Calculated properties

| compound | symmetry | functional | result |
|---|---|---|---|
| CaPb2O2Br2 | #12 | r²SCAN | volume 24.8 Å³/atom |
| Cs3Hf6Zr4C5O10 | #63 | r²SCAN | formation energy -2.35 eV/atom |
| Cs6Ga13Ge13As8 | #216 | r²SCAN | shear modulus 43 GPa; Young's modulus 101 GPa |
| Fe3Pd | #225 | r²SCAN | energy of the cheapest swap of two unlike atoms -0.38 eV |